Simulation summary

With AM05, we obtain for a thin (100)-oriented layer of zirconium sulfide ZrS (thickness of about 9 Å, with substitution of the outermost S by Te) an E_vac − E_F of 3.7 eV. Calculations on the (110) surface of Ti3NSe [Cmcm] (12.2 Å film) with LDA yield an E_vac − E_F of 3.6 eV.